Simulation summary

hexagonal Ge3As4 (P63/m, no. 176) by PET-OMAD-S (machine-learned potential) -> elastic constant C44 19.64 GPa, Poisson's ratio (Hill average) 0.307, longitudinal speed of sound in a polycrystal 3.546 km/s, transverse speed of sound in a polycrystal 1.872 km/s, elastic Debye temperature 210.2 K
Ga2BAl3N6 (P31m), -1% biaxial strain in the (0001) plane by HSE06@PBE -> calculated band gap 4.90 eV
monoclinic ordered Cd0.25Zn0.75Se0.5Te0.5 (Pm, no. 6) by DFT-LDA -> volume 25.6 Å³ per atom
LaGdB8C4 (I4/mmm) by PET-OMat-S (machine-learned potential) -> lowest optical phonon at the zone centre (negative if imaginary) -111.9 cm⁻¹
orthorhombic CoNi3B2 (Fmm2, no. 42), uniaxial [001] strain of +3% by PET-OMat-S (machine-learned potential) -> volume 8.8 Å³ per atom
rhombohedral BaHfO2 (R3m, no. 160) by GGA-PBEsol (remark: doubtful) -> density of states within about 0.2 eV of the Fermi level 0.252 states/eV per atom
orthorhombic GeSi4C (Imm2, no. 44), uniaxial [001] strain of +2% by GFN1-xTB (tight binding) -> volume 18.7 Å³ per atom
trigonal Hf2CrN3 (P-3m1, no. 164), ε_biax = +4.5% in the (0001) plane, all other strains zero by GGA-PBE -> density of states within about 0.2 eV of the Fermi level 0.436 states/eV per atom, largest spin moment on one atom 2.092 μB, energy relative to the unstrained cell 76.64 meV/atom, mean in-plane stress, positive in tension 22.76 GPa